{"formula": "Eu4OBr6", "sg": "P63mc", "case": "at 300 K", "xc": "r2SCAN+rVV10", "cubic anharmonicity of the forces at classical thermal amplitudes as a percentage of the harmonic term": 21, "4ph percentage of the scattering rate of heat-carrying modes": 12, "Wigner coherence term as a percentage of total κL": 27}
{"formula": "Ca3Pd4Ge4", "sg": "Immm", "xc": "r2SCAN", "ΔEf [eV atom⁻¹]": -0.78}
{"formula": "Ba2GeTe2Se2", "sg": "P21/m", "case": "at 300 K", "xc": "r2SCAN+rVV10", "κ_lat [W/mK]": 0.92, "monoisotopic lattice thermal conductivity [W/mK]": 0.93, "lattice thermal conductivity κL for 100 nm grains [W/mK]": 0.72, "thermal diffusivity due to phonons [mm²/s]": 0.77, "isochoric heat capacity per unit volume [MJ/(m³ K)]": 1.19, "anharmonic linewidth/frequency (heat-capacity-weighted, %)": 2.7}
{"formula": "Pb2HgO2Cl2", "sg": "C2/m", "case": "n-type carriers", "xc": "HSE06 + SOC", "highest power factor normalised by the relaxation time at 300 K [×10¹⁰ W/(m K² s)]": 6.9, "highest power factor normalised by the relaxation time at 600 K [×10¹⁰ W/(m K² s)]": 22, "highest power factor normalised by the relaxation time at 900 K [×10¹⁰ W/(m K² s)]": 37}
{"formula": "InGaS3", "sg": "P61", "xc": "r2SCAN", "static k value": 9.6}
{"formula": "MgMoO4", "sg": "P2/c", "xc": "r2SCAN", "remark": "without LO-TO splitting", "ω_max(Γ) [cm⁻¹]": 891}
{"formula": "rock-salt SrO", "sg": "Fm-3m", "case": "p-type carriers", "xc": "r2SCAN + SOC", "Seebeck coefficient at 600 K and a carrier concentration of 1e+18 cm⁻³ [μV K⁻¹]": 860, "Seebeck coefficient at 600 K and a carrier concentration of 1e+19 cm⁻³ [μV K⁻¹]": 662, "Seebeck coefficient at 600 K and a carrier concentration of 1e+20 cm⁻³ [μV K⁻¹]": 464, "Seebeck coefficient at 600 K and a carrier concentration of 1e+21 cm⁻³ [μV K⁻¹]": 275}
{"formula": "CsMnBr3", "sg": "P63/mmc", "xc": "r2SCAN+U+rVV10", "vibrational free energy F_vib at T = 50 K [meV/atom]": 16, "vibrational free energy F_vib at T = 100 K [meV/atom]": 7, "vibrational free energy F_vib at T = 200 K [meV/atom]": -25, "vibrational free energy F_vib at T = 298 K [meV/atom]": -69, "vibrational free energy F_vib at T = 600 K [meV/atom]": -249, "vibrational free energy F_vib at T = 1000 K [meV/atom]": -548}
{"formula": "brownmillerite-type La2Co2O5", "case": "at 300 K", "xc": "r2SCAN+U", "phonon frequency below which 50% of the heat is carried [cm⁻¹]": 44, "phonon frequency below which 90% of the heat is carried [cm⁻¹]": 168}
{"formula": "Ba2LaSbO6", "sg": "R-3", "case": "at 300 K", "xc": "r2SCAN", "κ_lat [W/mK]": 1.2, "monoisotopic lattice thermal conductivity [W/mK]": 1.2, "lattice thermal conductivity κL for 100 nm grains [W/mK]": 1.1, "thermal diffusivity due to phonons [mm²/s]": 0.54, "isochoric heat capacity per unit volume [MJ/(m³ K)]": 2.14, "anharmonic linewidth/frequency (heat-capacity-weighted, %)": 5.0}
{"formula": "C4H6FN3Zn", "sg": "I-42d", "xc": "r2SCAN+rVV10 and r2SCAN", "single-crystal elastic constant C11 [GPa]": 83.2, "single-crystal elastic constant C12 [GPa]": 15.5, "single-crystal elastic constant C13 [GPa]": 28.1, "single-crystal elastic constant C33 [GPa]": 50.2, "single-crystal elastic constant C44 [GPa]": 11.4, "single-crystal elastic constant C66 [GPa]": 2.4}
{"formula": "HgGa4Sb4Te", "sg": "R3m", "xc": "r2SCAN+rVV10", "mean Hg on-site force constant [N/m]": 76, "mean Ga on-site force constant [N/m]": 128, "mean Sb on-site force constant [N/m]": 150, "mean Te on-site force constant [N/m]": 114}